Computed values

crystal & space group & experiment & theory & result \\
\hline
CoNiCa$_{2}$Si$_{4}$O$_{12}$ & C2, monoclinic & - & r²SCAN+U shifted to the HSE06 gap & n(0) 1.72; ion-clamped dielectric constant 2.97; n(589 nm) 1.74; optical anisotropy Δn in the long-wavelength limit 0.034; optical birefringence at 589 nm 0.035; Abbe number 63 \\
Ba2ScInSe5 & Cmc21 & - & r²SCAN+rVV10 shifted to the HSE06 gap & n(0) 2.53; ion-clamped dielectric constant 6.38; n(589 nm) 2.78; optical anisotropy Δn in the long-wavelength limit 0.064; optical birefringence at 589 nm 0.097; direct absorption onset at α = 1 μm⁻¹ 2.29 eV \\
C$_{16}$H$_{8}$O$_{3}$ & P$\bar{1}$, triclinic & - & r²SCAN+rVV10 shifted to the HSE06 gap & n(0) 2.00; ion-clamped dielectric constant 4.01; n(589 nm) 2.22; optical anisotropy Δn in the long-wavelength limit 0.953; optical birefringence at 589 nm 1.359; direct absorption onset at α = 1 μm⁻¹ 2.76 eV \\
C$_{7}$H$_{13}$IO$_{5}$ & C2, monoclinic & - & r²SCAN+rVV10 shifted to the HSE06 gap & n(0) 1.69; ion-clamped dielectric constant 2.87; n(589 nm) 1.72; optical anisotropy Δn in the long-wavelength limit 0.140; optical birefringence at 589 nm 0.162; Abbe number 33 \\
HfCu$_{4}$Te$_{4}$ & I$\bar{4}$2m, tetragonal & - & r²SCAN+rVV10 shifted to the HSE06 gap & n(0) 3.05; ion-clamped dielectric constant 9.31; n(589 nm) 3.56; optical anisotropy Δn in the long-wavelength limit 0.029; optical birefringence at 589 nm 0.024; direct absorption onset at α = 1 μm⁻¹ 2.27 eV \\
KNa2Mg2H7 & I4/mmm & - & r²SCAN+rVV10 shifted to the HSE06 gap & n(0) 1.75; ion-clamped dielectric constant 3.05; n(589 nm) 1.79; optical anisotropy Δn in the long-wavelength limit 0.009; optical birefringence at 589 nm 0.010; Abbe number 23 \\
Ba3(BO3)2 & R-3c & Ba3(BO3)2 (phase not stated): refractive index = 1.768 (at 589 nm, greatest principal value) & r²SCAN shifted to the HSE06 gap & n(0) 1.74; ion-clamped dielectric constant 3.03; n(589 nm) 1.76; optical anisotropy Δn in the long-wavelength limit 0.097; optical birefringence at 589 nm 0.102; Abbe number 54 \\
AcTeI & Pmmn, orthorhombic & - & r²SCAN+rVV10 shifted to the HSE06 gap & n(0) 2.29; ion-clamped dielectric constant 5.24; n(589 nm) 2.45; optical anisotropy Δn in the long-wavelength limit 0.148; optical birefringence at 589 nm 0.228; Abbe number 9.5 \\